Simulation summary

According to r2SCAN, substitutional F at the O site in a-InGaZnO with In:Ga:Zn = 5:1:6 (oxygen site, original nearest neighbors: Ga 1.87 Å, Zn 2.02 Å, Zn 2.10 Å, Zn 2.14 Å) (remark: a learned potential made the glass; not checked against measurements; one site in one model; one of its charges may have a lower form; may include the glass's own relaxation; includes a lasting rearrangement of the glass; in a larger cell the conduction band may take its electrons) has an E_CBM - E(+1/−1) of -0.93 eV. At the RPBE ΔSCF on r2SCAN+rVV10 geometries level, an F atom (bonded to Al of the surface; one of 2 alike) of reacted ClF3 (split into Cl (on Al and Ni) and 3 × F (on Al)) on bare NiAl (110) substrate (coverage 1.08 × 10¹⁴ cm⁻²) (remark: not checked against measurements; other products may be lower) shows a ΔEB(F 1s) + Φ(adsorbate-free surface), relative to the average over 3 F bonded to Cl in gaseous ClF3 of -5.08 eV. At the harmonic transition-state theory on rev-vdW-DF2 level, Rh(CO)2* → Rh(CO)* + CO* on Rh(111) (remark: this method missed its lab check on barriers; a ligand is bound by another atom than usual) shows a log10 k_fwd (s⁻¹) at 200 °C of 10.0, a log10 k_fwd (s⁻¹) at 300 °C of 10.6 and a log10 k_fwd (s⁻¹) at 400 °C of 11.0. According to PBEsol, the band of the bend of CH bonded to two C and Hf (the 6th highest in wavenumber of 6 such; 3 modes per cell) at the reacting site after the step O-H* + (O)2Hf(C5H5)(NMe2)* → (O)3Hf(C5H5)* + HNMe2 (earlier: HfCp(NMe2)3 binds at O-H and loses NMe2 as HNMe2, then the grafted group loses NMe2 as HNMe2 to another O-H) on amorphous SiO2 with 4.1 OH per nm² (1.5 nm² cell) (remark: not checked against measurements; one small patch, and a learned potential made the glass; the product may have lower forms) has an integrated IR absorption intensity per cell, polarised along the surface normal of 110 km/mol.